With r²SCAN on r²SCAN+rVV10 geometries, we obtain for a Si atom (in C6H16NSi; bonded to N and 2 C, and to O of the surface) of the adsorbed product of the step O-H* + SiMe3(NEt2) → O-SiMe2(NEt2)* + CH4 on a-SiO$_2$ functionalized with OH at 4.1 groups/nm² (coverage 0.69 per nm²) (remark: one small patch, and a learned potential made the glass; the surface is metastable, as it has a lower form; the product may have lower forms) a ground-state QTAIM charge of Si of 2.96 e, a Bader charge of Si with the core hole (hole charge included) of 2.49 e and an increase in the adsorbate's Bader electron population with the core hole (an overestimate of the charge transfer) of 0.20. Calculations on a surface Si atom (bonded to 2 Si, and to F and N of the adsorbate; 0.4 Å below the adsorbate-free surface's top heavy atom) beside reacted NF3 (split into N (on Si) and 3 × F (on Si)) on bare Si(100) p(2×2) surface with tilted dimers (coverage 0.85 per nm²) with r²SCAN on r²SCAN+rVV10 geometries (remark: other products may be lower) yield a ground-state QTAIM charge of Si of 1.40 e and a Bader charge of Si with the core hole (hole charge included) of 0.81 e.